We ran r2SCAN+rVV10 with HSE06 band edges on P31c Ge3N4(10-10) on P63/mmc MoSe2(0001) and found that its band offset VBM(Ge₃N₄) − VBM(MoSe₂) is -0.0260 eV and its band offset CBM(Ge₃N₄) − CBM(MoSe₂) is 2.40 eV.
When Ag₂SiO₃ (001) [P2₁2₁2₁] deposited on CaTe (100) [Fm3̄m] is calculated with r2SCAN+rVV10 with HSE06 band edges, the band offset VBM(Ag₂SiO₃) − VBM(CaTe) is -1.31 eV and the band offset CBM(Ag₂SiO₃) − CBM(CaTe) is -1.32 eV.
We ran r2SCAN+rVV10 with HSE06 band edges on AlP (111)A [F4̄3m] deposited on Te₂O₅ (100) [P2₁], coincidence cell 2 and found that its band offset VBM(AlP) − VBM(Te₂O₅) is 1.21 eV and its band offset CBM(AlP) − CBM(Te₂O₅) is 0.138 eV.
We ran r²SCAN on F6 Hf1 Li2 (P3̄1m) and found that its K0 is 67 GPa.
We ran HSE06+SOC on the AlAs₁₋ₓSbₓ (x = 0.3125)/GaAs₁₋ₓSbₓ (x = 0.125) heterojunction, coherently strained to (001)-oriented AlAs₀.₈₇₅Sb₀.₁₂₅ and found that its band offset CBM(GaAs₀.₈₇₅Sb₀.₁₂₅) − CBM(AlAs₀.₆₈₇₅Sb₀.₃₁₂₅) is -0.271 eV, its band offset VBM(AlAs₀.₆₈₇₅Sb₀.₃₁₂₅) − VBM(GaAs₀.₈₇₅Sb₀.₁₂₅) is -0.218 eV, its computed Eg(AlAs₀.₆₈₇₅Sb₀.₃₁₂₅) is 1.45 eV and its computed Eg(GaAs₀.₈₇₅Sb₀.₁₂₅) is 0.956 eV.
We ran r2SCAN+rVV10 with HSE06 band edges on Mg₂Ge (110) [Fm3̄m] deposited on Ba₃P₄ (100) [Fdd2], coincidence cell 2 and found that its band offset VBM(Mg₂Ge) − VBM(Ba₃P₄) is 0.477 eV and its band offset CBM(Mg₂Ge) − CBM(Ba₃P₄) is -0.172 eV.
When monolayer WS2 on Zn(0001) is calculated with r2SCAN+rVV10, the rigid work of separation is 0.405 J/m2, the interfacial spacing is 3.24 Å, the contact work function is 4.36 eV and the ΔE_vac on adding the sheet is 0.107 eV.
When GaP (110) [F4̄3m] deposited on BaF₂ (111) [Fm3̄m] is calculated with r2SCAN+rVV10 with HSE06 band edges, the band offset VBM(GaP) − VBM(BaF₂) is 5.09 eV and the band offset CBM(GaP) − CBM(BaF₂) is -1.54 eV.
When Ba₃SiO₅ (001) [I4/mcm] deposited on ZrO₂ (100) [Pca2₁] is calculated with r2SCAN+rVV10 with HSE06 band edges, the band offset VBM(Ba₃SiO₅) − VBM(ZrO₂) is 1.82 eV and the band offset CBM(Ba₃SiO₅) − CBM(ZrO₂) is 1.26 eV.
We ran HSE06+SOC on the Ge/AlAs heterojunction, coherently strained to (110)-oriented AlAs (remark: this method failed a lab check: barrier for electrons) and found that its band offset CBM(AlAs) − CBM(Ge) is 0.0476 eV. When the interface of Ge with AlAs is measured, the conduction band offset is 0.55 eV (AlAs's edge is the higher, 300 K).
We ran r2SCAN+rVV10 with HSE06 band edges on the MoₓW₁₋ₓSe₂ (x = 0.75)/WSe₂ vdW heterojunction and found that its band offset CBM(Mo₀.₇₅W₀.₂₅Se₂) − CBM(WSe₂) is -0.216 eV.
When SbI3 on HfSSe is calculated with r2SCAN+rVV10 with HSE06 band edges, the band offset CBM(SbI₃) − CBM(HfSSe) is 0.740 eV.
When a NbP (001) [I4₁md]/Sr₂Sn (100) [Pnma] stack is calculated with r2SCAN+rVV10, the smallest cross-interface atomic separation is 2.93 Å and the interface dipole Δ is 2.63 eV.
When Na (100) [Im3̄m] deposited on GeTe (100) [Fm3̄m] is calculated with r2SCAN+rVV10 with HSE06 band edges (remark: this method failed a lab check: a barrier's change between two metals on one substrate), the Schottky barrier to the conduction band is -0.0437 eV and the Schottky barrier to the valence band is 0.325 eV.
We ran r2SCAN+rVV10 on a ThN (110) [Fm3̄m]/CoSi (110) [P2₁3] stack, coincidence cell 4 and found that its interfacial work of separation is 2.46 J/m2, its smallest cross-interface atomic separation is 1.81 Å and its contact potential difference V_CPD is -2.11 eV.
We ran r²SCAN on Fe1 Ga1 Ta4 (P4/mcc) and found that its shear modulus is 117 GPa and its Young's modulus E is 295 GPa.
When an AlN (101̄0) [P6₃mc]/BaS (100) [Fm3̄m] stack is calculated with r2SCAN+rVV10, the interfacial work of separation is 0.758 J/m2, the smallest cross-interface atomic separation is 2.47 Å and the interface dipole Δ is 1.74 eV.
When a KH (110) [Fm3̄m]/CuGaSe₂ (110) [I4̄2d] stack is calculated with r2SCAN+rVV10, the interfacial work of separation is 1.12 J/m2, the smallest cross-interface atomic separation is 1.61 Å and the interface dipole Δ is -3.62 eV.
We ran r2SCAN+rVV10 on a ZrO₂ (100) [Pca2₁]/KF (100) [Fm3̄m] stack and found that its interfacial work of separation is 0.860 J/m2, its smallest cross-interface atomic separation is 2.21 Å and its interface dipole Δ is 2.43 eV.
When a WN (0001) [P6̄m2]/YCo₅ (0001) [P6/mmm] stack is calculated with r2SCAN+rVV10, the interfacial work of separation is 6.55 J/m2, the smallest cross-interface atomic separation is 2.59 Å and the contact potential difference V_CPD is 0.784 eV.
We ran HSE06 with r2SCAN's spin-orbit shift on the YOBr/GaS vdW heterojunction and found that its computed Eg(GaS) is 3.30 eV and its computed Eg(YOBr) is 5.89 eV.
When a Pd (111) [Fm3̄m]/Mn₅Ge₃ (0001) [P6₃/mcm] stack is calculated with r2SCAN+rVV10, the interfacial work of separation is 3.72 J/m2, the smallest cross-interface atomic separation is 2.46 Å and the contact potential difference V_CPD is 0.891 eV.
We ran HSE06 with r2SCAN's spin-orbit shift on the ZrSSe/PtTeSe vdW heterojunction and found that its computed Eg(PtTeSe) is 1.13 eV and its computed Eg(ZrSSe) is 1.38 eV.
We ran r2SCAN+rVV10 with HSE06 band edges on AlGa₃N₄ (010) [Cm] [wurtzite (11-20)] deposited on GaAs (110) [F4̄3m] and found that its band offset VBM(AlGa₃N₄) − VBM(GaAs) is -1.65 eV and its band offset CBM(AlGa₃N₄) − CBM(GaAs) is 0.772 eV.